Simulation summary

When a Br atom (bonded to Si, and to Hf of the surface; one of 2 alike) of intact adsorbed SiBr4 on hydroxylated monoclinic HfO2(-111), with 2.3 terminal OH and 2.3 bridging OH per nm² (coverage 0.76 per nm²) is calculated with PBEsol ΔSCF on r²SCAN+rVV10 geometries (remark: its lab check passed, but had no case like this; partly dissociated, with a bond stretched by over 18%; at best metastable, as a reacted form is lower), the BE(Br 3d5/2) relative to E_vac of the surface prior to adsorption (single-line experimental calibration) is 74.12 eV. We ran PBEsol ΔSCF on r²SCAN+rVV10 geometries on a Br atom (bonded to Ti, and to Ru of the surface) of intact adsorbed TiBr4 on Ru(0001), with a quarter layer of O in hcp hollows (2×2) (coverage 0.99 per nm²) (remark: its lab check passed, but had no case like this; partly dissociated, with a bond stretched by over 18%; at best metastable, as a reacted form is lower; a bond of the surface opens) and found that its Br 3d5/2 BE (vs. EF, one-point calibration to experiment) is 68.81 eV.